{"formula": "BaLaMg4Pt2", "sg": "Amm2, no. 38", "xc": "r²SCAN", "mean atoms-in-molecules (AIM) charge on Ba [e]": 1.02, "mean atoms-in-molecules (AIM) charge on La [e]": 1.26, "mean atoms-in-molecules (AIM) charge on Mg [e]": 1.05, "mean atoms-in-molecules (AIM) charge on Pt [e]": -3.23}
{"formula": "Fe2CoB2", "sg": "P4/mbm, no. 127", "xc": "r²SCAN", "mean atoms-in-molecules (AIM) charge on Fe [e]": 0.57, "mean atoms-in-molecules (AIM) charge on Co [e]": 0.08, "mean atoms-in-molecules (AIM) charge on B [e]": -0.60}
{"formula": "ordered Hg0.25Cd0.75Se", "sg": "Pmn21, no. 31", "xc": "r2SCAN+rVV10", "mean atoms-in-molecules (AIM) charge on Hg [e]": 0.45, "mean atoms-in-molecules (AIM) charge on Cd [e]": 0.81, "mean atoms-in-molecules (AIM) charge on Se [e]": -0.72}
{"formula": "Y2RuZn2", "sg": "Immm", "xc": "r²SCAN", "mean atoms-in-molecules (AIM) charge on Y [e]": 1.50, "mean atoms-in-molecules (AIM) charge on Ru [e]": -1.70, "mean atoms-in-molecules (AIM) charge on Zn [e]": -0.65}